Task: estimate the PBEsol result for neutral Ga_In in Ga3In4Ba (P4/mmm, No. 123) (supercell of 32 atoms).
Answer: electronic DOS in a window of about ±0.4 eV centered on the Fermi energy 0.338 states/eV per atom

Task: estimate the PBEsol result for neutral Ge_Sn in SnMo3Nb3Ge (R3, No. 146) (supercell of 32 atoms).
Answer: electronic DOS in a window of about ±0.4 eV centered on the Fermi energy 0.477 states/eV per atom

Q: What does vdW-DF3-opt1 give for AlIrRuZr (1 1 0) (F-43m, No. 216) (slab thickness = 6.6 Å)?
A: The calculated bandgap is 0.00 eV.

Task: estimate the r2SCAN result for Li substituting for Au in AuCu3 (Pmmm) (1 in 8).
Answer: lattice constant a 2.689 Å, b lattice parameter 3.561 Å, unit cell dimension c 5.395 Å, mean dopant–neighbour distance over the 12 closest atoms 2.651 Å and change in average atomic volume -1.151 %

Task: estimate the MS-PBEl result for Au_Cu in Al3Cu2Ba (Cmcm, No. 63) (substitution level 1/8).
Answer: electronic DOS in a window of about ±0.4 eV centered on the Fermi energy 0.272 states/eV per atom

Task: estimate the PBEsol+D3(BJ) result for a (110) slab of CaSnO3 (calcium stannate) (approximately 12 Å thick, indexed in the ordered unit cell, with Pb on the outermost Ca sites).
Answer: calculated min. direct gap 2.186 eV

Task: estimate the HSE06 result for the (110) surface of Zr5C2N3 (I4/mmm) (6.9 Å film) (remark: doubtful: it includes the strain energy of another functional's geometry).
Answer: surface energy σ 1.59 J m⁻²

Task: estimate the SevenNet-l3i5 (machine-learned potential) result for Co4NiSi10 (I4/mmm).
Answer: arithmetic mean of the Voigt and Reuss shear moduli 35.82 GPa, Young's modulus E in the Hill approximation 100.7 GPa, elastic stiffness coefficient c11 237.2 GPa, elastic stiffness coefficient c12 130.0 GPa, elastic stiffness coefficient c13 164.4 GPa and elastic stiffness coefficient c33 201.7 GPa